Computed values

GW (G0W0 from PBEsol) predicts that InAlN2 in P3m1 (+1% biaxial strain in the (0001) plane) has a theoretical smallest valence-to-conduction band gap at the same k-point of 1.954 eV. Experiment gives Al0.5In0.5N (alloy, wurtzite, P63mc) an optical gap of 2.56 eV (film, sputtered on sapphire, degenerate n-type 10^20-10^21 cm-3, Burstein-Moss shifted).